Relaxed structures from a DFT study of the reaction SiH3Cl* → SiH3* + Cl* on Si-terminated tetragonal MoSi2(112) precovered with 8.1 Cl per nm²

They can include metastable forms and reference structures, such as a clean host or a free molecule. Learned potentials proposed many of the starting structures, and made any amorphous part.

A slab (Cl10Mo24Si60), relaxed in rev-vdW-DF2 with the first 48 atoms held:
94
Lattice="12.8556 0 0 -3.222 9.6417 0 0 0 25" pbc="T T F"
Si 3.178 3.18 6
Si 9.606 3.18 6
Si -0.039 6.394 6
Si 6.389 6.394 6
Si 3.172 9.608 6
Si 9.6 9.608 6
Si 5.609 2.397 6.673
Si 12.036 2.397 6.673
Si 2.392 5.611 6.673
Si 8.82 5.611 6.673
Si -0.825 8.825 6.673
Si 5.603 8.825 6.673
Mo 1.581 1.583 7.321
Mo 8.009 1.583 7.321
Mo 4.793 4.797 7.321
Mo 11.22 4.797 7.321
Mo 1.576 8.011 7.321
Mo 8.004 8.011 7.321
Si 3.982 0.769 7.968
Si 10.41 0.769 7.968
Si 0.765 3.983 7.968
Si 7.193 3.983 7.968
Si 3.977 7.197 7.968
Si 10.404 7.197 7.968
Si 3.196 3.199 8.641
Si 9.624 3.199 8.641
Si -0.02 6.413 8.641
Si 6.407 6.413 8.641
Si 3.191 9.627 8.641
Si 9.619 9.627 8.641
Mo 5.597 2.385 9.289
Mo 12.024 2.385 9.289
Mo 2.38 5.599 9.289
Mo 8.808 5.599 9.289
Mo -0.836 8.813 9.289
Mo 5.591 8.813 9.289
Si 1.57 1.571 9.937
Si 7.997 1.571 9.937
Si 4.781 4.785 9.937
Si 11.209 4.785 9.937
Si 1.564 7.999 9.937
Si 7.992 7.999 9.937
Si 4 0.787 10.609
Si 10.428 0.787 10.609
Si 0.784 4.001 10.609
Si 7.212 4.001 10.609
Si 3.995 7.215 10.609
Si 10.423 7.215 10.609
Mo 3.197 3.194 11.24
Mo 9.601 3.195 11.228
Mo 3.183 9.618 11.225
Mo -0.026 6.404 11.261
Mo 6.406 6.39 11.281
Mo 9.608 9.611 11.275
Si 5.615 2.37 11.88
Si 2.412 5.602 11.865
Si 8.756 5.659 11.892
Si -0.823 8.825 11.873
Si 5.582 8.83 11.894
Si 12.003 2.377 12.035
Si 8.019 1.611 12.536
Si -1.461 4.739 12.555
Si 1.607 1.612 12.668
Si 4.796 4.773 12.705
Si 1.63 8.057 12.682
Si 8.039 8.024 12.779
Mo 4.012 0.788 13.128
Mo 3.986 7.217 13.112
Mo 10.372 0.798 13.194
Mo 7.227 3.93 13.219
Mo 0.879 4.041 13.172
Mo -2.382 7.229 13.188
Si 3.224 3.117 13.802
Si 0.087 6.405 13.815
Si 6.276 6.679 13.82
Si -3.068 9.554 13.796
Si 9.583 4.835 13.973
Si 2.988 9.362 14.365
Si 5.73 2.222 14.457
Si 9.164 2.594 14.506
Si 2.645 5.546 14.483
Si -0.526 8.706 14.488
Si 5.479 9.001 14.533
Si 11.77 1.371 15.139
Cl -0.01 3.246 15.443
Cl 6.767 5.281 15.386
Cl 9.869 6.349 15.563
Cl 2.428 8.792 16.32
Cl 5.382 2.519 16.501
Cl -0.913 8.829 16.535
Cl 8.868 2.572 16.582
Cl 2.662 5.325 16.557
Cl 5.74 8.565 16.568
Cl 11.833 0.716 17.085
